Within r2SCAN meta-GGA, Cu8Sn2Se2S7 (P1) is found to have an average volume per atom of 19.1 Å3/atom.
tetragonal Pb4O3IF (P42/mnm, #136) was studied in r2SCAN+rVV10, where its average volume per atom equals 21.6 Å3/atom.